DFT results

ordered In0.75Ga0.25P0.75As0.25 (space group Pmm2, orthorhombic), (001) in-plane biaxial strain of -2.4% | DFT-PBEsol | energy relative to the unstrained cell: 9.052 meV/atom | mean in-plane stress, positive in tension: -2.447 GPa
ε-FeSi (space group P213), +2.4% uniaxial strain along [001], other dimensions held | CHGNet 0.3.0 (machine-learned potential) | energy relative to the unstrained cell: 2.211 meV/atom | uniaxial stress, positive in tension: 2.807 GPa
ordered Sn0.5Ge0.25Si0.25 (space group P-4m2, tetragonal), (001) plane strained biaxially by +1%, remaining dimensions unchanged | GFN1-xTB (tight binding) | energy relative to the unstrained cell: 2.455 meV/atom | mean in-plane stress, positive in tension: 1.378 GPa
alpha-PbO (space group P4/nmm), -1% biaxial strain in the (001) plane | DFT (LDA) | energy relative to the unstrained cell: 1.692 meV/atom | mean in-plane stress, positive in tension: -1.466 GPa
WMoS2Se2 (space group P-6m2), +1% uniaxial strain along [1-100], other dimensions held | GFN1-xTB (tight binding) (remark: doubtful: it relaxed to a cell whose proportions differ from the given one's by over 8%) | energy relative to the unstrained cell: 0.906 meV/atom | uniaxial stress, positive in tension: 1.592 GPa
B3N2P (space group Imm2, orthorhombic), +1.6% [100] uniaxial strain, lateral dimensions fixed | DFT (r2SCAN) | energy relative to the unstrained cell: 3.257 meV/atom | uniaxial stress, positive in tension: 8.832 GPa
ZrTi2N3 (zirconium titanium nitride) (space group C2/m, monoclinic), (010) in-plane biaxial strain of +1.2% | CHGNet 0.3.0 (machine-learned potential) | energy relative to the unstrained cell: 2.545 meV/atom | mean in-plane stress, positive in tension: 3.180 GPa
zincblende CdTe, (111) in-plane biaxial strain of -1% | DFT-PBE | energy relative to the unstrained cell: 1.762 meV/atom | mean in-plane stress, positive in tension: -0.673 GPa
ordered PbZr0.5Ti0.5O3 (space group P4mm, tetragonal), (001) in-plane biaxial strain of -3% | hybrid DFT (HSE06) (remark: doubtful: it includes the strain energy of another functional's geometry) | energy relative to the unstrained cell: 6.336 meV/atom
cubic perovskite SrNbO3, under uniaxial strain of -0.5% in the [110] direction | DFT (r2SCAN) | energy relative to the unstrained cell: 0.194 meV/atom | uniaxial stress, positive in tension: -0.968 GPa
GeSiO4 (space group Cc), -0.8% biaxial strain in the (001) plane | PET-MAD-S 1.6 (machine-learned potential) | energy relative to the unstrained cell: 0.430 meV/atom | mean in-plane stress, positive in tension: -0.551 GPa
CoNiSi4 (cobalt nickel silicide) (space group P4/nmm, tetragonal), shear strain of +3.6% between the [001] and [100] directions | GFN1-xTB (tight binding) | energy relative to the unstrained cell: 1.642 meV/atom | shear stress: 1.146 GPa